Calculated properties

| Compound | Space group | System | Functional | Remark | Result |
|---|---|---|---|---|---|
| Li-Gd-Au compound LiGdAu2 | P6_3/mmc | - | r2SCAN | - | electric field gradient Vzz at Au -5.90 ×10²¹ V/m²; asymmetry parameter of the electric field gradient at Au 0.14; magnitude of the Au quadrupole coupling constant 78.0 MHz; highest zero-field quadrupole resonance frequency of the Au nuclei 39.1 MHz |
| Na2CdUSe4 (sodium cadmium uranium selenide) | P2/m | - | r2SCAN+rVV10 | - | energy above the hull (EAH) 30 meV per atom |
| LaIrF7 | P21/c | - | r2SCAN | - | magnitude of the Ir quadrupole coupling constant 860 MHz; highest zero-field quadrupole resonance frequency of the Ir nuclei 430 MHz |
| YFeC (yttrium iron carbide) | Imma | - | r2SCAN | - | Curie-Weiss temperature θCW -1420 K |
| cubic Si (111)/monoclinic MgMoO4 (110) interface | - | - | r2SCAN+rVV10 with HSE06 band edges | this method missed its lab check | conduction-band edge of Si above that of MgMoO4 0.01 eV |
| Mn-Rh-Sn compound MnRhSn | P6_3/mmc | - | r2SCAN with spin–orbit coupling | - | manganese orbital moment m_orb for S ∥ c 0.018 μB; orbital contribution to the Mn magnetic moment with spins oriented along the a axis 0.012 μB |
| Mg2Hf3Pt3 | P63/mcm | - | r2SCAN | - | asymmetry parameter of the electric field gradient at Pt 0.23 |
| Sr-Ca compound Sr7Ca2 | P-31m | - | r2SCAN | - | saturation magnetisation μ_0M_s 0.002 T; spin polarization P at the Fermi energy -15 % |
| NiPd6Cu | C2/m | - | r2SCAN | - | mean atoms-in-molecules (AIM) charge on Ni 0.42 e; mean atoms-in-molecules (AIM) charge on Pd -0.12 e; mean atoms-in-molecules (AIM) charge on Cu 0.29 e |
| V2Co2Pt | P4/mbm | - | r2SCAN with spin–orbit coupling | - | cobalt orbital moment m_orb for S ∥ c 0.019 μB; Co orbital moment for magnetization along [110] 0.022 μB |
| Sr-Au-Zn compound SrAuZn | Pnma | gold-197 Mössbauer spectra | r2SCAN | - | Au quadrupole splitting 1.38 mm/s; electric field gradient Vzz at Au 13.0 ×10²¹ V/m²; asymmetry parameter of the electric field gradient at Au 0.11 |
| Ga3PSe3 | Pmn2_1 | - | r2SCAN | - | one-dimensional rms displacement of Ga atoms at 0 K 0.044 Å; one-dimensional rms displacement of P atoms at 0 K 0.047 Å; one-dimensional rms displacement of Se atoms at 0 K 0.044 Å |
| Pd-Cu-Au compound PdCuAu2 | P4/mmm | gold-197 Mössbauer spectra | r2SCAN | - | Au quadrupole splitting -0.98 mm/s; electric field gradient Vzz at Au -8.76 ×10²¹ V/m²; asymmetry parameter of the electric field gradient at Au 0.60 |
| W-Ni-Rh compound WNi3Rh2 | Cmmm | - | r2SCAN with spin–orbit coupling | - | magnetocrystalline anisotropy energy per unit volume 0.014 MJ/m³; magnetic anisotropy energy (MAE) 0.0066 meV per magnetic atom; spin part of the magnetisation 0.06 T |
| Ba-Ca-Ga compound BaCa2Ga2 | C2/m | - | r2SCAN | - | electric field gradient Vzz at Ba -11.7 ×10²¹ V/m²; asymmetry parameter of the electric field gradient at Ba 0.58; magnitude of the Ba quadrupole coupling constant 66.6 MHz; highest zero-field quadrupole resonance frequency of the Ba nuclei 35.1 MHz; electric field gradient Vzz at Ca 2.24 ×10²¹ V/m²; asymmetry parameter of the electric field gradient at Ca 0.55 |
| gahnite (zinc aluminate) | - | N on the O site (NO) | r2SCAN with HSE06 band edges | - | number of unpaired electrons in the +3 charge state 2 |
| Ba-Ir-Ga compound Ba2IrGa7 | P-4m2 | - | r2SCAN | - | asymmetry parameter of the electric field gradient at Ba 0.06; electric field gradient Vzz at Ir 14.7 ×10²¹ V/m²; asymmetry parameter of the electric field gradient at Ir 0.00 |
| MgCN2 | P63/mmc | at 600 K | r2SCAN | - | median phonon MFP for thermal transport 11 nm; median τ of heat-carrying phonons 1.9 ps |
| K2Fe2Br7 (potassium iron bromide) | P-1 | - | HSE06 | - | computed direct band gap 2.10 eV |
| Cr-Fe-Rh compound CrFe5Rh6 | Immm | - | r2SCAN with spin–orbit coupling | - | chromium orbital moment m_orb for S ∥ c 0.005 μB; orbital contribution to the Cr magnetic moment with spins oriented along the a axis 0.010 μB |
| La5Zn2Sn | I4/mcm | - | r2SCAN | - | frequency-pressure slope of the highest phonon mode 4.1 cm-1/GPa; mode Grüneisen parameter of the highest-frequency phonon 1.30; lowest mode gamma of vibrations at 50 cm-1 or higher -1.4; bulk modulus B 42 GPa |
| Mg-Pd-Au compound Mg5Pd6Au | Immm | gold-197 Mössbauer spectra | r2SCAN | - | Au quadrupole splitting -1.00 mm/s; electric field gradient Vzz at Au -9.33 ×10²¹ V/m²; asymmetry parameter of the electric field gradient at Au 0.21 |
| Ti-Cr-Mn compound Ti5CrMn4 | P4/mmm | - | r2SCAN | - | electric field gradient Vzz at Cr 2.11 ×10²¹ V/m²; asymmetry parameter of the electric field gradient at Cr 0.00; magnitude of the Cr quadrupole coupling constant 7.64 MHz; highest zero-field quadrupole resonance frequency of the Cr nuclei 3.82 MHz |
| AgGa4S7 | Pmn21 | - | r2SCAN+rVV10 shifted to the HSE06 gap | - | index of refraction at 589 nm 1.84 |